Crystal & Symmetry & Case & Method & r2SCAN phonon-limited temperature coefficient of resistivity α at 300 K with any correction for spin-orbit coupling [% per K] \\
\hline
NbTa$_{3}$C & C2/m & - & Ziman's formula (on r2SCAN's electron-phonon coupling, with PBEsol's spin-orbit correction) & 0.368 \\
MoTa$_{6}$ & C2/m & - & Ziman's formula (on r2SCAN's electron-phonon coupling, with PBEsol's spin-orbit correction) & 0.353 \\
Th$_{5}$As$_{4}$Te & R-3m & spin-orbit: if heavy & Ziman's formula (on r2SCAN's electron-phonon coupling, with PBEsol's spin-orbit correction) & 0.346 \\
YHfPt6 & P4/mmm & - & Ziman's formula (on r2SCAN's electron-phonon coupling, with PBEsol's spin-orbit correction) & 0.348 \\
Hg$_{2}$Ca & P6/mmm & - & Ziman's formula (on r2SCAN's electron-phonon coupling, with PBEsol's spin-orbit correction) & 0.339 \\
PbSc$_{3}$C & Pm-3m & - & Ziman's formula (on r2SCAN's electron-phonon coupling, with PBEsol's spin-orbit correction) & 0.411 \\
In4SbSe3 & I4/mmm & - & Ziman's formula (on r2SCAN's electron-phonon coupling, with PBEsol's spin-orbit correction) & 0.343 \\
VHfP & Pnma & - & Ziman's formula (on r2SCAN's electron-phonon coupling, with PBEsol's spin-orbit correction) & 0.399 \\
InHgAc & C2/m & - & Ziman's formula (on r2SCAN's electron-phonon coupling, with PBEsol's spin-orbit correction) & 0.339 \\
SnPtY & Pnma & - & Ziman's formula (on r2SCAN's electron-phonon coupling, with PBEsol's spin-orbit correction) & 0.347 \\
Pd2PtAg & R-3m & spin-orbit: if heavy & Ziman's formula (on r2SCAN's electron-phonon coupling, with PBEsol's spin-orbit correction) & 0.351 \\
Sc$_{2}$SbS & R-3m & spin-orbit: if heavy & Ziman's formula (on r2SCAN's electron-phonon coupling, with PBEsol's spin-orbit correction) & 0.371 \\
SrCa2Ir & Pnma & spin-orbit: if heavy & Ziman's formula (on r2SCAN's electron-phonon coupling, with PBEsol's spin-orbit correction) & 0.344 \\
Al$_{2}$Ta & Pnma & - & Ziman's formula (on r2SCAN's electron-phonon coupling, with PBEsol's spin-orbit correction) & 0.379 \\
Au$_{4}$Pd$_{2}$Y & I4/mmm & - & Ziman's formula (on r2SCAN's electron-phonon coupling, with PBEsol's spin-orbit correction) & 0.343 \\
Sc3Te2S2 & R-3m & spin-orbit: if heavy & Ziman's formula (on r2SCAN's electron-phonon coupling, with PBEsol's spin-orbit correction) & 0.371 \\
rock-salt PaC & - & - & Ziman's formula (on r2SCAN's electron-phonon coupling, with PBEsol's spin-orbit correction) & 0.419 \\
ThY$_{2}$ & R-3m & - & Ziman's formula (on r2SCAN's electron-phonon coupling, with PBEsol's spin-orbit correction) & 0.345 \\
Hf4C2N & C2/m & - & Ziman's formula (on r2SCAN's electron-phonon coupling, with PBEsol's spin-orbit correction) & 0.433 \\
Hf2CBi & P63/mmc & - & Ziman's formula (on r2SCAN's electron-phonon coupling, with PBEsol's spin-orbit correction) & 0.363 \\
ZrHf$_{3}$N$_{4}$ & P6$_{3}$/mmc & - & Ziman's formula (on r2SCAN's electron-phonon coupling, with PBEsol's spin-orbit correction) & 0.406 \\
Pb$_{3}$InZr$_{5}$ & P6$_{3}$/mcm & - & Ziman's formula (on r2SCAN's electron-phonon coupling, with PBEsol's spin-orbit correction) & 0.351 \\
SnIn$_{2}$ZnSr & I4mm & - & Ziman's formula (on r2SCAN's electron-phonon coupling, with PBEsol's spin-orbit correction) & 0.342 \\
Ga$_{2}$Ta$_{3}$ & P4/mbm & - & Ziman's formula (on r2SCAN's electron-phonon coupling, with PBEsol's spin-orbit correction) & 0.359 \\
Rh6Sn3B2Bi2 & P-62m & - & Ziman's formula (on r2SCAN's electron-phonon coupling, with PBEsol's spin-orbit correction) & 0.363 \\
Sc$_{3}$Te$_{2}$Se$_{2}$ & C2/m & - & Ziman's formula (on r2SCAN's electron-phonon coupling, with PBEsol's spin-orbit correction) & 0.362 \\
ZrPa & Pmmn & - & Ziman's formula (on r2SCAN's electron-phonon coupling, with PBEsol's spin-orbit correction) & 0.348 \\
NbTa$_{3}$C$_{4}$ & Cmmm & - & Ziman's formula (on r2SCAN's electron-phonon coupling, with PBEsol's spin-orbit correction) & 0.393 \\
PbTl & R-3m & - & Ziman's formula (on r2SCAN's electron-phonon coupling, with PBEsol's spin-orbit correction) & 0.335 \\
AlNbIr$_{2}$ & P4/mmm & - & Ziman's formula (on r2SCAN's electron-phonon coupling, with PBEsol's spin-orbit correction) & 0.355 \\
Sc2TaB6 & P6/mmm & - & Ziman's formula (on r2SCAN's electron-phonon coupling, with PBEsol's spin-orbit correction) & 0.511 \\
Hf$_{4}$N$_{3}$ & R-3m & - & Ziman's formula (on r2SCAN's electron-phonon coupling, with PBEsol's spin-orbit correction) & 0.420 \\